DFT results

| Compound | Space group | Method | Result |
|---|---|---|---|
| monoclinic AuAsSe | No. 14 | r2SCAN+rVV10 | field gradient Vzz (Au) 30.9 ×10²¹ V/m²; field gradient's asymmetry (Au) 0.54; quadrupole coupling size (Au) 409 MHz; highest NQR line (Au) 214 MHz |
| orthorhombic AuY$_4$Te$_3$ | No. 65 | r2SCAN+rVV10 | field gradient Vzz (Au) 27.0 ×10²¹ V/m²; field gradient's asymmetry (Au) 0.34; quadrupole coupling size (Au) 358 MHz; highest NQR line (Au) 182 MHz |
| monoclinic AuAgBr$_4$ | No. 15 | r2SCAN+rVV10 | field gradient Vzz (Au) 1.63 ×10²¹ V/m²; field gradient's asymmetry (Au) 0.50; quadrupole coupling size (Au) 21.5 MHz; highest NQR line (Au) 11.2 MHz |
| Hg$_2$Sb$_2$O$_7$ pyrochlore | - | r2SCAN meta-GGA | field gradient Vzz (Hg) -27.2 ×10²¹ V/m²; field gradient's asymmetry (Hg) 0.00; quadrupole coupling size (Hg) 255 MHz; highest NQR line (Hg) 127 MHz |
| monoclinic Hg$_2$AgKCl$_6$ | No. 15 | r2SCAN+rVV10 | field gradient Vzz (Hg) -45.9 ×10²¹ V/m²; field gradient's asymmetry (Hg) 0.10; quadrupole coupling size (Hg) 430 MHz; highest NQR line (Hg) 215 MHz |
| orthorhombic AuCa$_2$Si$_3$ | No. 69 | r2SCAN meta-GGA | field gradient Vzz (Au) 38.0 ×10²¹ V/m²; field gradient's asymmetry (Au) 0.03; quadrupole coupling size (Au) 502 MHz; highest NQR line (Au) 251 MHz |
| hexagonal IrYP | No. 194 | r2SCAN meta-GGA | field gradient Vzz (Ir) 17.7 ×10²¹ V/m²; field gradient's asymmetry (Ir) 0.00; quadrupole coupling size (Ir) 350 MHz; highest NQR line (Ir) 175 MHz |
| monoclinic CoCuLa$_2$O$_6$ | No. 14 | r2SCAN+U | field gradient Vzz (La) -9.21 ×10²¹ V/m²; field gradient's asymmetry (La) 0.13; quadrupole coupling size (La) 45.9 MHz; highest NQR line (La) 9.82 MHz; field gradient Vzz (Cu) -1.29 ×10²¹ V/m²; field gradient's asymmetry (Cu) 0.26 |